DFT results

1. F_O defect in amorphous InGaZnO4 with a low mass density of 5.24 g cm⁻³, O site with Ga–O = 1.82 Å and In–O = 2.15, 2.19 Å before defect formation: HSE (remark: a learned potential made the glass; not checked against measurements; one site in one model; includes a lasting rearrangement of the glass) transition level ε(+/-) measured down from the CBM -0.61 eV